DFT results

According to PET-OMat-S (machine-learned potential), CsRbTlSb in Imm2, orthorhombic (remark: without LO-TO splitting) has a highest zone-center phonon of 105 cm-1.

At the SevenNet-l3i5 (machine-learned potential) level, ScBi3O6 in P21/c, monoclinic (remark: without LO-TO splitting) shows a highest zone-center phonon of 528 cm-1.

According to PBEsol, Nb5Mo4 in I4/mmm (remark: without LO-TO splitting) has a highest zone-center phonon of 245 cm-1.

At the PBEsol level, Nb4InB2P in P-6m2, hexagonal (remark: without LO-TO splitting) shows a highest zone-center phonon of 640 cm-1.

According to PBEsol, Na2Li2HfO4 in C2/m (remark: without LO-TO splitting) has a highest zone-center phonon of 632 cm-1.

At the SevenNet-0+D3(BJ) (machine-learned potential) level, ZrSnSSe3 in Pm, monoclinic (remark: without LO-TO splitting) shows a highest zone-center phonon of 291 cm-1.

At the PBEsol level, CoCu6Al in R-3m, rhombohedral (remark: without LO-TO splitting) shows a highest zone-center phonon of 308 cm-1.

At the PET-MAD-S 1.6 (machine-learned potential) level, Ru2RhPt in P4mm (remark: without LO-TO splitting) shows a highest zone-center phonon of 215 cm-1.

According to PET-MAD-S 1.6 (machine-learned potential), CsKCd2P2 in P-3m1, trigonal (remark: without LO-TO splitting) has a highest zone-center phonon of 261 cm-1.

At the MACE-MPA-0 (machine-learned potential) level, CdGa2SnO6 in C2/c, monoclinic (remark: without LO-TO splitting) shows a highest zone-center phonon of 707 cm-1.

At the PBEsol level, RuCoGaGe in F-43m, cubic (remark: without LO-TO splitting) shows a highest zone-center phonon of 218 cm-1.

At the EAM (force field) level, CoPt4Cu5 in P-1 (remark: without LO-TO splitting) shows a highest zone-center phonon of 255 cm-1.

According to PET-OMat-S (machine-learned potential), CaYAgAl in F-43m, cubic (remark: without LO-TO splitting) has a highest zone-center phonon of 222 cm-1.

According to PBEsol, BaSrPt2Ga2 in P-3m1, trigonal (remark: without LO-TO splitting) has a highest zone-center phonon of 198 cm-1.

At the SevenNet-l3i5 (machine-learned potential) level, Y6RuGa2 in P-62m, hexagonal (remark: without LO-TO splitting) shows a highest zone-center phonon of 175 cm-1.

According to PBEsol, Cu2SiSeTe2 in Cmc21, orthorhombic (remark: without LO-TO splitting) has a highest zone-center phonon of 359 cm-1.